First-principles data

Formula & Symmetry & System & Theory & Remark & Result \\
\hline
a single Re adatom on monolayer 1T-HfS2 & - & unreacted with the surface & rev-vdW-DF2 & the same calculation in r2SCAN+rVV10 missed its lab check & binding energy against the free atom (positive if bound) 4.28 eV \\
amorphous In-Zn oxide (In:Zn = 5:1) & - & O atom (bonded to 4 In; 3.66 Å from the defect) at interstitial H (charge -1; as H on metal; nearest metals Zn at 1.8 Å, In at 2.0 Å, In at 3.3 Å, In at 3.3 Å and In at 3.4 Å) & HSE06 on r²SCAN geometries & such values missed their lab check; a learned potential made the glass; usually not the lowest form at this charge & quadrupole coupling C_Q of ¹⁷O 2.46 MHz \\
α-alumina & - & $\mathrm{Ga_{Al}}$-$\mathrm{Si_{Al}}$ associate, charge state +1 & r²SCAN & - & Bader charge of O (one atom 0.8 Å from the defect's centre) -1.62 e; Bader charge of O (one atom 2.0 Å from the defect's centre) -1.61 e; Bader charge of Al (one atom 2.1 Å from the defect's centre) 2.52 e; Bader charge of O (one atom 2.1 Å from the defect's centre) -1.57 e; Bader charge of O (one atom 2.2 Å from the defect's centre) -1.67 e; Bader charge of O (one atom 2.5 Å from the defect's centre) -1.67 e \\
HZO & Pc & $\mathrm{N_{O}}$-$\mathrm{Y_{Zr}}$ associate, polar orthorhombic phase, Hf and Zr in alternate (001) planes, charge +3, spin 1/2, on the O site with 1 Hf and 2 Zr at a mean 2.11 Å, about C1 symmetry, nucleus: Zr with 7 O at 2.07 to 2.36 Å, 3.2 Å from the atom with the most spin & PBEsol on HSE06 geometries & the isotropic part is numerically unsure by about 3 MHz; the isotropic part lacks core polarization & isotropic ⁹¹Zr hyperfine coupling a -16.1 MHz \\
a-In-Zn-O (cation ratio In:Zn = 1:3) & - & O atom (neighbours Zn at 1.90 Å (which has 4 O), Zn at 1.94 Å (4 O), Zn at 1.98 Å (4 O), Zn at 2.25 Å (5 O); 2.56 Å from the defect) at interstitial H (charge -1; as H on metal; nearest metals In at 1.8 Å, Zn at 2.5 Å, Zn at 2.6 Å, Zn at 2.7 Å and Zn at 3.2 Å) & HSE06 ΔSCF on r²SCAN geometries & not checked against measurements; a learned potential made the glass; usually not the lowest form at this charge; without the cell's charged background, about 0.2 eV higher per unit of positive charge & core-level O 1s binding-energy shift (relative to its element's mean in the defect-free film) -0.74 eV \\
layered hexagonal (held flat) GaN with Zn on 16.7% of the cation sites and Si on 16.7% of the cation sites & - & clamped to the wurtzite phase's (0001) plane at +2% biaxial strain, one quasi-random Ga32Zn8Si8N48 cell & LDA & not checked against measurements & energy relative to the wurtzite film 466.7 meV per formula unit \\
reaction Ru(EtCp)2* → Ru(cyclo[C(CHCH3)CHCHCHCH])(EtCp)* + H* on Al-terminated RuAl(100) precovered with 14.9 Al per nm² & - & simulation cell of 1.61 nm² in the surface plane & RPBE//rev-vdW-DF2 & the barrier may be too high, as the path starts above the reactants' lowest state; the layer is metastable; only an estimate, as no saddle converged & energy of the transition state relative to the gas-phase reactant 2.12 eV; energy of the transition state less that on the clean surface, both relative to the gas 0.30 eV \\
Si(110) with one F bonded to every outermost Si atom & - & etch step (*Si)SiF3 + Cl(g) → *Si• + SiClF3(g) (Cl• breaking the last Si-Si back bond; once the site has reacted with 2 F2), lateral cell area of 1.25 nm² & transition-state theory on r²SCAN+rVV10 & this method missed its lab check on barriers; a barrierless path may exist; semilocal DFT tends to lower or remove radicals' barriers; without the halogen atom's spin-orbit coupling & log10 of the rate of crossing the barrier in s⁻¹ (from the gas at 1 Torr, per free site, 25 °C) 3.1; log10 of the rate of crossing the barrier in s⁻¹ (from the gas at 1 Torr, per free site, 250 °C) 3.7; log10 of the rate of crossing the barrier in s⁻¹ (from the gas at 1 Torr, per free site, 600 °C) 4.1 \\
the reaction AlH3(N(CH3)3)* → AlH3* + N(CH3)3* on Mo(110) precovered with 5.3 Br per nm² & - & 1.12 nm² cell & optB88-vdW//rev-vdW-DF2 & the same calculation in rev-vdW-DF2 missed its lab check on clean surfaces' barriers; the layer rearranges into a higher form than its reference, and a lower one may exist; only an estimate, as no saddle converged & energy of the transition state relative to the gas-phase reactant -1.01 eV \\
a-Ga-Zn-O (cation ratio Ga:Zn = 1:1) & - & Zn atom (bonded to 4 O at 1.91 to 2.01 Å), pristine structure from quench run 6 & HSE06 on r²SCAN geometries & such values missed their lab check; a learned potential made the glass & quadrupole coupling C_Q of ⁶⁷Zn 19.1 MHz \\
clean (-111) face of ZrO$_2$ in the monoclinic phase & - & O atom (bonded to C and Si, and to Zr of the surface; one of 3 alike) of intact adsorbed Si(OEt)4, adsorption density 0.75 nm⁻² & r²SCAN+rVV10 & - & bond length O-C 1.45 Å; bond length O-Si 1.74 Å; bond length O-Zr (to the surface) 2.31 Å; height above the adsorbate-free surface's top heavy atom 1.2 Å \\
yttrium in place of an tungsten atom in amorphous W$_{36}$Si$_{14}$N$_{50}$ & - & averaged over sites & RPBE on r²SCAN geometries & not checked against measurements; a learned potential made the glass & substitution energy (against bulk Y and bulk W) -1.92 eV \\
orthorhombic hafnium oxide & Pca2$_1$ & $\mathrm{C_{O}}$-$\mathrm{N_{O}}$ associate, charge -1, at a 4-fold site of O, C1 symmetry, atom: the defect's N, with 1 C and 4 Hf as neighbours & r²SCAN & - & single-atom (Einstein) wavenumber (stiffest axis, with all other atoms held) 685 cm-1; single-atom (Einstein) wavenumber (middle axis, with all other atoms held) 534 cm-1; single-atom (Einstein) wavenumber (softest axis, with all other atoms held) 380 cm-1 \\
near-interface B_C in SiO$_2$/4H-SiC (polar faces) & - & distance from interface 1 6.4 Å, within 4H-SiC, (0001) Si-face in contact with SiO$_2$ & HSE06 & one site in one model; this method missed its lab check & transition level above valence band of 4H-SiC (+1/0) 0.02 eV; transition level above valence band of 4H-SiC (0/-1) 0.63 eV \\
coherent Si$_{0.5}$Ge$_{0.5}$/Si(001) heterostructure with Si$_{0.5}$Ge$_{0.5}$ strained to the substrate & - & Ge atom (bonded to 2 Si at 2.41 to 2.49 Å and 1 Ge at 2.47 Å; 2.0 Å from the defect's centre; 6.2 Å into the Si0.5Ge0.5 from the interface) at a Ge vacancy (charge -1; spin moment 1 μB; 4.9 Å into the Si0.5Ge0.5 from the interface) in a stack & PBEsol ΔSCF on HSE06 geometries & atoms' shifts narrowly missed their lab check; one small model of the interface & initial-state part of the Ge 2p shift (relative to the mean line inside the Si0.5Ge0.5 without the defect) -0.52 eV; final-state (screening) part of the Ge 2p shift (relative to the mean line inside the Si0.5Ge0.5 without the defect) -0.20 eV \\
Cd-substituted wurtzite ZnS (8.33% cation-site substitution) & - & zero external stress, single Zn$_{44}$Cd$_4$S$_{48}$ SQS cell, concerted ferroelectric switching via layered hexagonal geometry & HSE06 on r²SCAN+rVV10 geometries & - & theoretical band gap (at the transition state) 2.57 eV \\
tetragonal Al$_4$Ca & I4/mmm & $\mathrm{N_{i}}$-$\mathrm{Va_{Ca}}$ associate & r²SCAN + defect scattering theory & not checked against measurements; probably only metastable against splitting into two defects & residual resistivity in the dilute limit (averaged over directions) 41.4 μΩ cm per at.%; residual resistivity in the dilute limit (along a) 22.8 μΩ cm per at.%; residual resistivity in the dilute limit (along c) 78.7 μΩ cm per at.% \\
diamond-cubic germanium & - & $\mathrm{Al_{Ge}}$-$\mathrm{Bi_{Ge}}$ associate, global-minimum configuration found for each charge state & r²SCAN & - & relaxation volume (charge 0) 18.2 Å³; slope of the formation energy with tensile biaxial strain in the (001) plane (charge 0) -106 meV/%; slope of the formation energy with tensile strain under uniaxial stress along [110] (charge 0, minimum over orientations) -54 meV/%; slope of the formation energy with tensile strain under uniaxial stress along [110] (charge 0, maximum over orientations) -50 meV/% \\
the reaction SiH2C(CH3)(NCH3)2* → SiHC(CH3)(NCH3)2* + H* on Ni/Si-terminated NiSi(010) (axes b < a < c) & - & - & RPBE//rev-vdW-DF2 & not checked against measurements & reaction energy (each species adsorbed separately) -0.13 eV \\
short-circuited Pd(111)/wurtzite Zn$_{0.67}$Mg$_{0.33}$O(0001)/Pd(111) capacitor & - & thickness 8 cation planes, cation-ordered alloy (zigzag chains of the less abundant cation), fcc-Pd strained in plane to the ferroelectric, atomically sharp interfaces, monodomain & spin-polarized r²SCAN+rVV10 on geometries relaxed without spin & the same calculation in HSE06 missed its lab check; sensitive to spin & electron barrier (interface that the polarization points away from) 0.78 eV; electron barrier (interface that the polarization points toward) 0.86 eV; hole barrier (interface that the polarization points away from) 1.36 eV; hole barrier (interface that the polarization points toward) 1.29 eV \\
cubic rhodium aluminide & Pm-3m & $\mathrm{Ta_{Rh}}$ center, chemical potentials bounded by the elemental phases or spontaneous vacancy formation, competing compounds not considered & PBEsol on r²SCAN geometries & not checked against measurements & solution energy (Rh-rich, Ta from bulk Ta) 3.39 eV; solution energy (Al-rich, Ta from bulk Ta) 1.45 eV \\
product-side complex in the gas-phase protolytic ligand exchange Hf(CH$_3$O)$_4$ + PH$_3$ → Hf(CH$_3$O)$_3$(PH$_2$) + CH$_3$OH & - & singlet state & ωB97X-D3(BJ) & - & entropy at 298 K and 1 bar relative to the separated reactants -135.1 J/(mol K); total Hirshfeld charge on the first reactant's atoms 0.07 e \\
rhombohedral perovskite lanthanum aluminate & - & Bi at the Al position, net spin 0 μB at charge +2 and 1 μB at charge +1 & HSE06 & one charge is never the lowest (negative U) & mass-weighted displacement ΔQ between the charge states (+2/+1) 1.49 amu^½ Å; largest displacement of an atom between the charge states (+2/+1) 0.10 Å \\
dissociation of adsorbed (CH₃)₂NNH₂ to adsorbed N(CH₃)₂ and NH₂ on the Rh(111) surface with CH₂CHCH₂ preadsorbed at a coverage of 3.0 nm⁻² & - & supercell area of 1.01 nm² & r²SCAN+rVV10//rev-vdW-DF2 & the same calculation in rev-vdW-DF2 missed its lab check on clean surfaces' barriers; the slab's lower magnetic state isn't used & activation barrier from the adsorbed reactant 0.54 eV; energy of the transition state less that on the clean surface, both relative to the gas 0.80 eV \\